DFT results

hybrid DFT (HSE06) gives rhombohedral Rh$_{4}$S$_{3}$Sb$_{4}$Se (R3, #146) (biaxial ε$_{∥}$ = -1.5%, (0001) plane) an out-of-plane strain ε$_{⊥}$ for the (0001) orientation of 1.161 %. r²SCAN+rVV10 gives rhombohedral Nb$_{3}$Se$_{8}$Zr (R$\bar{3}$m, #166) (biaxial ε$_{∥}$ = +1.2%, (0001) plane) an out-of-plane strain ε$_{⊥}$ for the (0001) orientation of -0.556 %. DFT (r2SCAN) predicts that La2PdAs2 (P63/mmc) (+2% biaxial strain in the (0001) plane) has an out-of-plane strain ε$_{⊥}$ for the (0001) orientation of -1.699 %. DFT (r2SCAN) gives trigonal Pd$_{2}$Zn$_{3}$ (P$\bar{3}$m1, #164) (biaxial ε$_{∥}$ = +1%, (0001) plane) an out-of-plane strain ε$_{⊥}$ for the (0001) orientation of -0.705 %.